Simulation summary

At the TASK level, a Ga vacancy near the interface of Al2O3 on GaN(0001) (1.6 Å into GaN from interface 2, N-polarity (000-1) face of GaN touching Al₂O₃, 4 bonds to N) (remark: one site in one model; one charge is only metastable; the defect moves or rebonds away from this site; not converged with the cell's size; the same calculation in HSE06 missed its lab check) shows an Et − Ev (+4/+3), GaN of -0.24 eV.
At the HISS level, a Si dangling bond (backed by three N) with P in place of the Si near the interface of Si3N4 on the polar faces of GaN (amorphous Si₃N₄ on GaN(000-1) (N face), interface no. 2, 1.0 Å from the interface into the Si₃N₄) (remark: one site in one model; a metastable level in HSE06; a nearby site is lower; a lower state of another sort isn't counted; the same calculation in HSE06 missed its lab check) shows an Et − Ev (+2/+1), GaN of 1.65 eV.
According to HSE06, a threefold-coordinated N with a dangling bond (bonded to three Ga) near SiO2/GaN interfaces on polar GaN faces (distance from interface 2 1.1 Å, within GaN, (000-1) N-face in contact with SiO2) (remark: one site in one model; this method failed its lab check on Si and SiC) has an Et − Ev (0/-1), GaN of 1.82 eV.
At the HISS level, a Ga dangling bond (backed by three N) with added Cl near the interface of Al2SiO5 on GaN(0001) (at a depth of 0.8 Å in GaN, measured from interface 1 between its Ga face (0001) and Al₂SiO₅) (remark: one site in one model; a metastable level in HSE06; a lower structure may be missing; the passivant also bonds to other atoms; includes a wider rearrangement of the stack; the same calculation in HSE06 missed its lab check) shows an Et − Ev (+2/+1), GaN of 1.57 eV and an Et − Ev (+1/0), GaN of 0.44 eV.